First-principles data

| Compound | Symmetry | Functional | Result |
|---|---|---|---|
| Am1 B2 Pt6 | P6/mmm, hexagonal | r2SCAN meta-GGA | avg. Bader vol. (Am) 19.9 Å^3; avg. Bader vol. (Pt) 19.7 Å^3; avg. Bader vol. (B) 5.8 Å^3 |
| Ni1 O2 Pt1 | R-3m, rhombohedral | r²SCAN+U | avg. Bader vol. (Ni) 7.5 Å^3; avg. Bader vol. (Pt) 16.6 Å^3; avg. Bader vol. (O) 9.6 Å^3 |
| Ba2 Ga1 Sn4 | P2₁/m, monoclinic | r2SCAN meta-GGA | avg. Bader vol. (Ba) 31.1 Å^3; avg. Bader vol. (Ga) 24.2 Å^3; avg. Bader vol. (Sn) 38.8 Å^3 |
| Ce1 Cu1 Sb2 | P4/nmm, tetragonal | r2SCAN meta-GGA | avg. Bader vol. (Ce) 21.7 Å^3; avg. Bader vol. (Cu) 15.1 Å^3; avg. Bader vol. (Sb) 30.2 Å^3 |